Calculated properties

When Cs$_{3}$BO$_{3}$ (space group Pbam) is calculated with DFT-r2SCAN, the average partial charge on cesium by Bader partitioning is 0.82 e, the average partial charge on boron by Bader partitioning is 2.36 e and the average partial charge on oxygen by Bader partitioning is -1.61 e.

We ran DFT-r2SCAN on ThTa$_{2}$O$_{7}$ (space group C2/m) and found that its average partial charge on thorium by Bader partitioning is 2.85 e, its average partial charge on tantalum by Bader partitioning is 3.04 e and its average partial charge on oxygen by Bader partitioning is -1.28 e.

We ran DFT-r2SCAN on CoNiCuAl (space group F$\bar{4}$3m) and found that its average partial charge on cobalt by Bader partitioning is -0.73 e, its average partial charge on nickel by Bader partitioning is -0.96 e, its average partial charge on copper by Bader partitioning is -0.15 e and its average partial charge on aluminum by Bader partitioning is 1.84 e.

We ran r²SCAN+U on Cs$_{2}$NaCrO$_{4}$ (space group P2$_{1}$) and found that its average partial charge on cesium by Bader partitioning is 0.85 e, its average partial charge on sodium by Bader partitioning is 0.88 e, its average partial charge on chromium by Bader partitioning is 2.05 e and its average partial charge on oxygen by Bader partitioning is -1.16 e.

We ran r²SCAN+rVV10 on Tl$_{3}$Ce$_{3}$TiS$_{8}$ (space group R$\bar{3}$m) and found that its average partial charge on thallium by Bader partitioning is 0.63 e, its average partial charge on cerium by Bader partitioning is 1.86 e, its average partial charge on titanium by Bader partitioning is 1.89 e and its average partial charge on sulfur by Bader partitioning is -1.17 e.

When MgPd$_{4}$Ag$_{3}$ (space group I4/mmm) is calculated with DFT-r2SCAN, the average partial charge on magnesium by Bader partitioning is 1.60 e, the average partial charge on palladium by Bader partitioning is -0.41 e and the average partial charge on silver by Bader partitioning is 0.01 e.

When TlHgScF6 (space group P312) is calculated with DFT-r2SCAN, the average partial charge on thallium by Bader partitioning is 0.93 e, the average partial charge on mercury by Bader partitioning is 1.34 e, the average partial charge on scandium by Bader partitioning is 2.24 e and the average partial charge on fluorine by Bader partitioning is -0.75 e.

We ran DFT-r2SCAN on Ac$_{2}$PuH$_{8}$ (space group Immm) and found that its average partial charge on actinium by Bader partitioning is 1.94 e, its average partial charge on plutonium by Bader partitioning is 1.56 e and its average partial charge on hydrogen by Bader partitioning is -0.68 e.

We ran DFT-r2SCAN on ScSi2 (space group C2/m) and found that its average partial charge on scandium by Bader partitioning is 1.47 e and its average partial charge on silicon by Bader partitioning is -0.74 e.

We ran r²SCAN+rVV10 on RbMnThS3 (space group Cmcm) and found that its average partial charge on rubidium by Bader partitioning is 0.83 e, its average partial charge on manganese by Bader partitioning is 0.92 e, its average partial charge on thorium by Bader partitioning is 2.19 e and its average partial charge on sulfur by Bader partitioning is -1.31 e.

We ran r²SCAN+rVV10 on AgVO3·H2O (space group Pnma) and found that its average partial charge on silver by Bader partitioning is 0.72 e, its average partial charge on vanadium by Bader partitioning is 2.27 e, its average partial charge on oxygen by Bader partitioning is -1.06 e and its average partial charge on hydrogen by Bader partitioning is 0.63 e.

When Pd2GaAl8 (space group C2/m) is calculated with DFT-r2SCAN, the average partial charge on palladium by Bader partitioning is -3.10 e and the average partial charge on gallium by Bader partitioning is -1.27 e.